Calculated properties

compound & space group & theory & volume [Å³ per atom] \\
\hline
KNa3O12Pa4 & Im-3, No. 204 & r2SCAN & 15.0 \\
Lu6NpO12 & R-3, No. 148 & r2SCAN & 13.3 \\
As2CaZr & R-3m, No. 166 & r2SCAN & 23.1 \\
K2MnGeCl6 & P-1 & r²SCAN+U+rVV10 & 25.7 \\
Br8Mn3Na2 & R-3m, No. 166 & r²SCAN+U+rVV10 & 27.9 \\
NiRh5Ti6 & Immm, No. 71 & r2SCAN & 14.5 \\
Ce2K3PaSe6 & C2/m, No. 12 & r²SCAN+rVV10 & 30.7 \\
RbCuMgTe2 & Cmme & r²SCAN+rVV10 & 32.0 \\
As2Ni7Te & I4/mmm, No. 139 & r2SCAN & 13.1 \\
TiPN3 & P-1 & r2SCAN & 9.8 \\
ReOF3 & P42/mnm & r²SCAN+rVV10 & 12.3 \\
K3NaO7P2 & C222_1, No. 20 & r2SCAN & 15.5 \\